DFT results

We ran r2SCAN meta-GGA on Pd₁₂W₂V (I4/m) and found that its calculated Eg is 0.00 eV. We ran HSE06 hybrid DFT on hydrogen at the oxygen position (site 1 of 3) in thortveitite-type calcium pyroarsenate (on 1 of 21 sublattice sites) and found that its cell length a is 7.077 Å, its cell length b is 9.397 Å, its cell parameter along the c axis is 4.948 Å and its change in cell volume per atom is 0.826 %.